Simulation summary

Sr4FeO5 [Pmmm] was studied in r2SCAN+U, where its magnetic moment equals 0.00 μ_B/atom.
Within DFT (PBE), ErB2C2 [P4/mbm] is found to have a shear modulus G of 126.2 GPa and a Young's modulus of 308 GPa.
double perovskite Ca2MgWO6 was studied in hybrid DFT (HSE06), where its calculated Eg equals 4.94 eV.
Within r2SCAN+rVV10, (Se2S6)(I2) [C2/c] is found to have a formation energy from the elements of 0.04 eV/atom.
Within DFT (PBE), LiNbOsSi [F-43m] is found to have a formation energy from the elements of -0.47 eV/atom.
YAu8 [P-31m] was studied in DFT (r2SCAN), where its ρ equals 16.59 g/cm3, its energy relative to competing phases equals 63 meV atom⁻¹, its atomization energy per atom equals 3.78 eV/atom and its DOS at the Fermi level equals 0.44 per eV per atom.
Within DFT (r2SCAN), Er4Y3Ir2Po2F2 [Imm2] (remark: 4f moments left out) is found to have a magnetic moment of 0.00 μ_B/atom.
Within DFT (PBE), SrTc2O8 [P-3m1] (no spin) is found to have a formation energy from the elements of -1.88 eV/atom.